r2SCAN run on SrCu₄As₂ (No. 166), (10-17) slab finished: surface energy per unit area = 0.81 J/m²
r2SCAN run on Ti₂TaO₂N₃ (No. 63), (010) slab finished: ionisation energy = 6.28 eV
r2SCAN run on Fe₂RhPd (No. 139) finished: total magnetic moment per atom = 0.00 μ_B/atom
r2SCAN+rVV10 run on lithium bismuthide (Li₃Bi) (No. 194) finished: calculated min. direct gap = 1.38 eV
r2SCAN run on BaSiO3 (Pbcm) finished: density = 4.89 g/cm3, energy of cohesion = 6.23 eV/atom [measured: BaSiO3 (orthorhombic, P212121): density 4.399 g/cm³ (298 K)]
r2SCAN+rVV10 run on RbTlBr₄ (No. 88), (213) slab finished: surface energy per unit area = 0.20 J/m²
r2SCAN0 run on NaNdF₄ (No. 143) finished: volume = 13.0 Å³ per atom
r2SCAN+rVV10 run on Cu₂PF (No. 2) finished: density = 5.69 g/cm3, energy above the convex hull of competing phases = 65 meV per atom, energy of cohesion = 4.03 eV/atom, Fermi-level density of states = 0.26 per eV per atom
r2SCAN run on Ba₂HfIrO₆ (No. 164) (remark: the magnetic order is undecided) finished: total magnetic moment per atom = 0.05 μ_B/atom
r2SCAN+rVV10 run on Ag₂MnSnTe₄ (No. 121) finished: formation energy per atom = -0.22 eV/atom
r2SCAN+rVV10 run on Mn₂PdBi₂ (No. 8) finished: highest magnetic moment on any atom = 4.27 μB, magnetisation μ_0M = 0.39 T, abs(P(E_F)) = 9 %, energy of the lowest non-ferromagnetic order relative to the ferromagnetic state = -12 meV per magnetic atom
r2SCAN run on Th3P4-type hafnium(IV) nitride finished: elastic shear modulus = 117 GPa, elastic modulus = 297 GPa